DD-PBE0 on HSE06 geometries run on wurtzite GaN [P63mc, no. 186], tantalum-on-gallium substitution, charge +1, spin 1/2, about Cs symmetry, nucleus: Ga with 4 N at 1.94 to 1.98 Å, 3.31 Å from the atom with the most spin finished: e²qQ/h for ⁶⁹Ga = 8.42 MHz, Voronoi atomic spin population ρ = 0.017 electrons